First-principles data

* K2MgGeSe4 (I-42m, #121): MACE-MPA-0 (machine-learned potential) incompressibility 20 GPa
* La2Y4Sn3N2 (I-4m2): SevenNet-0 (machine-learned potential) incompressibility 61 GPa
* V5Ru6Si (Cmmm, #65): DFT (PBEsol) incompressibility 278 GPa
* Pb4SSe2Te (C2/m): DFT (PBEsol) incompressibility 52 GPa
* Hf2W2C3Si (P63/mmc, #194): MACE-MPA-0 (machine-learned potential) incompressibility 245 GPa
* ZnGa2Po2Te2 (C2, #5): PET-MAD-S 1.6 (machine-learned potential) incompressibility 33 GPa
* MnRuRh2Ga2 (Cm, #8): SevenNet-l3i5 (machine-learned potential) incompressibility 201 GPa
* Au2Zn2Al (Cmc21): r2SCAN meta-GGA incompressibility 96 GPa
* Ra2YMoO6 (Fm-3m): DFT (PBEsol) incompressibility 149 GPa
* chalcopyrite AgInS2 (I-42d): WC incompressibility 66 GPa [experiment: bulk modulus = 54.1 GPa (chalcopyrite)]
* V8Pt (I4/mmm): MEAM (force field) incompressibility 167 GPa
* In3PAs2 (Imm2): SevenNet-0 (machine-learned potential) incompressibility 46 GPa
* AuAg3In (R3m, #160): DFT (PBEsol) incompressibility 106 GPa
* Y3Ga2Sn2 (C2/m, #12): HSE06 hybrid DFT incompressibility 71 GPa
* Y2FeNiGe4 (Amm2): DFT (PBEsol) incompressibility 112 GPa
* Y4Ag4Se3STe4 (Pm, #6): DFT (PBEsol) incompressibility 61 GPa
* pyrochlore iridate Y2Ir2O7: DFT (PBEsol) incompressibility 217 GPa
* BaPt2Ga2 (P4/nmm, #129): MACE-MPA-0 (machine-learned potential) incompressibility 77 GPa
* InGa5BAs7 (R3m, #160): PET-OMAD-S (machine-learned potential) incompressibility 67 GPa
* MgHg2S3 (Cm, #8): DFT (PBEsol) incompressibility 59 GPa
* Co2Pt2Ni5 (C2/m): SevenNet-0 (machine-learned potential) incompressibility 248 GPa
* ThCuAsO (P4/nmm): SG4 incompressibility 142 GPa
* YTi2S4I (P4/mmm): DFT (PBEsol) incompressibility 64 GPa
* lanthanum orthoantimonate (C2/c, #15): SevenNet-0 (machine-learned potential) incompressibility 120 GPa
* Hf2SiGe (P4/mmm, #123): AM05 incompressibility 128 GPa
* ZnSe (Fm-3m): HSE06 hybrid DFT incompressibility 79 GPa [experiment: ZnSe (zincblende, F-43m): bulk modulus = 62.4 GPa]
* CuAg2O (C2/m, #12): DFT (PBEsol) incompressibility 127 GPa
* Mg6STe3Se2 (C2/m, #12): PET-OMat-S (machine-learned potential) incompressibility 52 GPa
* In2Ga2Se3Te (Pm, #6): MACE-MPA-0+D3(BJ) (machine-learned potential) incompressibility 28 GPa
* Zr6Ga2P (P-62m, #189): HSE06 hybrid DFT incompressibility 128 GPa
* Te4BiAs3Cl4 (Cm, #8): PET-MAD-S 1.6+D3(BJ) (machine-learned potential) incompressibility 26 GPa
* Ba2Pd6CuP (R-3m, #166): PET-OMat-S (machine-learned potential) incompressibility 81 GPa